Crystal, Symmetry, Theory, Remark, Result
Hg2PbTe4Zn, Pmm2, PBEsol+D3, -, reciprocal of the direction-averaged inverse hole effective mass 0.648 m0
Al2S2Te, I41md, PBEsol, -, reciprocal of the direction-averaged inverse hole effective mass 1.709 m0; Hill-averaged shear modulus GH 20.05 GPa; E_Hill 48.51 GPa; elastic tensor component C11 60.54 GPa; elastic tensor component C12 9.23 GPa
BiRhF6, R-3, r2SCAN, -, reciprocal of the direction-averaged inverse hole effective mass 2.708 m0; Hill-averaged shear modulus GH 17.05 GPa; E_Hill 41.86 GPa; elastic tensor component C11 40.01 GPa; elastic tensor component C12 6.50 GPa
Ga2In2S2SeTe, Pm, LDA, -, reciprocal of the direction-averaged inverse hole effective mass 0.486 m0
BeS4Zn3, P-4m2, r2SCAN, -, reciprocal of the direction-averaged inverse hole effective mass 0.448 m0
I2KTl, R3m, AM05, -, reciprocal of the direction-averaged inverse hole effective mass 1.284 m0
AlF6Sc, Fm-3m, PBEsol, doubtful, reciprocal of the direction-averaged inverse hole effective mass 2.965 m0
BaCa3Te4, Cmmm, r2SCAN, -, reciprocal of the direction-averaged inverse hole effective mass 0.370 m0
AlAs5In4, I-4, AK13, -, reciprocal of the direction-averaged inverse hole effective mass 0.180 m0
Bi2K3Li2Rb, Pm, HISS, -, reciprocal of the direction-averaged inverse hole effective mass 1.523 m0; Hill-averaged shear modulus GH 7.73 GPa; E_Hill 19.49 GPa; highest Gamma-point phonon wavenumber of the calculated cell 427.6 cm-1; ΔH_mix relative to Rb2LiBi (Cmcm) and K2LiBi (Cmcm) 2.231 meV/atom; Hill-averaged Poisson ratio 0.260
PbMgSnSe3, Imm2, mBEEF, doubtful, reciprocal of the direction-averaged inverse hole effective mass 0.274 m0
HgMg3S3Se, Cm, PBEsol, -, reciprocal of the direction-averaged inverse hole effective mass 0.595 m0; Hill-averaged shear modulus GH 16.07 GPa; E_Hill 43.95 GPa; Hill-averaged Poisson ratio 0.367; polycrystalline P-wave velocity 4.448 km/s
B2NP, P-4m2, MS2, -, reciprocal of the direction-averaged inverse hole effective mass 0.307 m0
MgPb4S3Se2, I4mm, PBEsol, -, reciprocal of the direction-averaged inverse hole effective mass 0.237 m0
Cd2Mg2Te5Zn, R3m, PBEsol, -, reciprocal of the direction-averaged inverse hole effective mass 0.244 m0; Hill-averaged shear modulus GH 14.00 GPa; E_Hill 37.66 GPa; elastic tensor component C11 62.53 GPa; elastic tensor component C12 30.72 GPa
MgCdSnSe2S, Cm, mBEEF, -, reciprocal of the direction-averaged inverse hole effective mass 0.506 m0
F6SrZn2, C2/m, LDA, doubtful, reciprocal of the direction-averaged inverse hole effective mass 5.178 m0
Al3P2As, P3m1, WC, -, reciprocal of the direction-averaged inverse hole effective mass 0.309 m0
Ag2CuPS4, I-4, PBEsol, -, reciprocal of the direction-averaged inverse hole effective mass 0.808 m0; Hill-averaged shear modulus GH 16.02 GPa; E_Hill 44.89 GPa; elastic tensor component C11 97.82 GPa; elastic tensor component C12 71.10 GPa
Ba2SrPbTe2S2, P2/m, PBEsol, doubtful, reciprocal of the direction-averaged inverse hole effective mass 0.478 m0
Pt3S6Se2Sn, P3m1, optPBE-vdW, -, reciprocal of the direction-averaged inverse hole effective mass 1.545 m0
Na6O2S, P-31m, mTASK, doubtful, reciprocal of the direction-averaged inverse hole effective mass 6.590 m0
Mg5S2Se2Te2Zn, P1, PBEsol, -, reciprocal of the direction-averaged inverse hole effective mass 0.666 m0; Hill-averaged shear modulus GH 16.13 GPa; E_Hill 43.52 GPa; highest Gamma-point phonon wavenumber of the calculated cell 335.0 cm-1; ΔH_mix relative to Zn3SSeTe (Cm) and Mg3SSeTe (Cm) 15.29 meV/atom; Hill-averaged Poisson ratio 0.349
Br2CaO4, Ccce, rVV10, -, reciprocal of the direction-averaged inverse hole effective mass 2.820 m0; Hill-averaged shear modulus GH 21.45 GPa; E_Hill 54.01 GPa; Hill-averaged Poisson ratio 0.259
SnTe4Y2, C2/m, mBJ, -, reciprocal of the direction-averaged inverse hole effective mass 0.596 m0
CaMg3C4N8, R-3m, r2SCAN, -, reciprocal of the direction-averaged inverse hole effective mass 0.997 m0; highest Gamma-point phonon wavenumber of the calculated cell 2155 cm-1; ΔH_mix relative to MgCN2 (R-3m) and CaCN2 (R-3m) 24.91 meV/atom
Al3GaP2Sb2, C2, r2SCAN, -, reciprocal of the direction-averaged inverse hole effective mass 0.284 m0; highest Gamma-point phonon wavenumber of the calculated cell 421.2 cm-1; ΔH_mix relative to Al2PSb (I-42d) and Ga2PSb (I-42d) 2.530 meV/atom
CaMg2S3, P-3m1, r2SCAN, -, reciprocal of the direction-averaged inverse hole effective mass 0.554 m0
AgCdLiS4Si, I-4, mBJ, -, reciprocal of the direction-averaged inverse hole effective mass 1.447 m0
AlAsGa4Sb4, Imm2, r2SCAN, -, reciprocal of the direction-averaged inverse hole effective mass 0.098 m0
AsI2Mg4P, P2/m, HISS+SOC, -, reciprocal of the direction-averaged inverse hole effective mass 0.340 m0
Al3InPSb3, R3m, r2SCAN, -, reciprocal of the direction-averaged inverse hole effective mass 0.212 m0; highest Gamma-point phonon wavenumber of the calculated cell 357.6 cm-1